First-principles data

- Ta2Fe3Rh (space group P63/mmc): DFT-r2SCAN imaginary part of the dielectric constant due to interband transitions at 0.5 eV 119, imaginary part of the dielectric constant due to interband transitions at 0.75 eV 88, imaginary part of the dielectric constant due to interband transitions at 1 eV 54, imaginary part of the dielectric constant due to interband transitions at 1.25 eV 45, imaginary part of the dielectric constant due to interband transitions at 1.5 eV 36, imaginary part of the dielectric constant due to interband transitions at 2 eV 29
- Sc2CoZn (space group P4/mmm): DFT-r2SCAN imaginary part of the dielectric constant due to interband transitions at 0.5 eV 40, imaginary part of the dielectric constant due to interband transitions at 0.75 eV 40, imaginary part of the dielectric constant due to interband transitions at 1 eV 19, imaginary part of the dielectric constant due to interband transitions at 1.25 eV 14, imaginary part of the dielectric constant due to interband transitions at 1.5 eV 13, imaginary part of the dielectric constant due to interband transitions at 2 eV 13
- Hf2Cu2Al (space group P4/mbm): DFT-r2SCAN imaginary part of the dielectric constant due to interband transitions at 3 eV 12, imaginary part of the dielectric constant due to interband transitions at 5 eV 7.7
- LaAl2Ge2 (space group I4/mmm): DFT-r2SCAN imaginary part of the dielectric constant due to interband transitions at 0.5 eV 28, imaginary part of the dielectric constant due to interband transitions at 0.75 eV 32, imaginary part of the dielectric constant due to interband transitions at 1 eV 25, imaginary part of the dielectric constant due to interband transitions at 1.25 eV 25, imaginary part of the dielectric constant due to interband transitions at 1.5 eV 25, imaginary part of the dielectric constant due to interband transitions at 2 eV 24
- CaAg2Ga (space group R-3m): DFT-r2SCAN imaginary part of the dielectric constant due to interband transitions at 3 eV 6.0, imaginary part of the dielectric constant due to interband transitions at 5 eV 4.4
- Sc3Ru2Zn (space group P-3m1): DFT-r2SCAN imaginary part of the dielectric constant due to interband transitions at 3 eV 13, imaginary part of the dielectric constant due to interband transitions at 5 eV 9.7
- half-Heusler TiFeSb: DFT-r2SCAN imaginary part of the dielectric constant due to interband transitions at 3 eV 18, imaginary part of the dielectric constant due to interband transitions at 5 eV 8.0
- Nb5Ga2Sn (space group Fmmm): DFT-r2SCAN imaginary part of the dielectric constant due to interband transitions at 0.5 eV 69, imaginary part of the dielectric constant due to interband transitions at 0.75 eV 42, imaginary part of the dielectric constant due to interband transitions at 1 eV 36, imaginary part of the dielectric constant due to interband transitions at 1.25 eV 30, imaginary part of the dielectric constant due to interband transitions at 1.5 eV 28, imaginary part of the dielectric constant due to interband transitions at 2 eV 23
- Cu2Ag3Au8 (space group P2/m): DFT-r2SCAN imaginary part of the dielectric constant due to interband transitions at 0.5 eV 129, imaginary part of the dielectric constant due to interband transitions at 0.75 eV 53, imaginary part of the dielectric constant due to interband transitions at 1 eV 24, imaginary part of the dielectric constant due to interband transitions at 1.25 eV 12, imaginary part of the dielectric constant due to interband transitions at 1.5 eV 7.1, imaginary part of the dielectric constant due to interband transitions at 2 eV 5.2
- Ba2PtAuAl4 (space group Amm2): DFT-r2SCAN imaginary part of the dielectric constant due to interband transitions at 0.5 eV 48, imaginary part of the dielectric constant due to interband transitions at 0.75 eV 39, imaginary part of the dielectric constant due to interband transitions at 1 eV 26, imaginary part of the dielectric constant due to interband transitions at 1.25 eV 19, imaginary part of the dielectric constant due to interband transitions at 1.5 eV 16, imaginary part of the dielectric constant due to interband transitions at 2 eV 11
- LaPt3Ge (space group P4mm): DFT-r2SCAN imaginary part of the dielectric constant due to interband transitions at 0.5 eV 26, imaginary part of the dielectric constant due to interband transitions at 0.75 eV 30, imaginary part of the dielectric constant due to interband transitions at 1 eV 37, imaginary part of the dielectric constant due to interband transitions at 1.25 eV 35, imaginary part of the dielectric constant due to interband transitions at 1.5 eV 35, imaginary part of the dielectric constant due to interband transitions at 2 eV 17
- CaPd2Al3 (space group P6/mmm): DFT-r2SCAN imaginary part of the dielectric constant due to interband transitions at 0.5 eV 105, imaginary part of the dielectric constant due to interband transitions at 0.75 eV 67, imaginary part of the dielectric constant due to interband transitions at 1 eV 38, imaginary part of the dielectric constant due to interband transitions at 1.25 eV 27, imaginary part of the dielectric constant due to interband transitions at 1.5 eV 21, imaginary part of the dielectric constant due to interband transitions at 2 eV 9.5